Computed values

Formula & Space group & System & Method & Mean B–O distance (defect B to 3 O neighbours) [Å] & Total spin moment m$_{spin}$ [μB] \\
\hline
MgO & Fm-3m & B on Mg's site next to a vacancy of O, charge +3, Cs symmetry & r2SCAN & 1.405 & 0 \\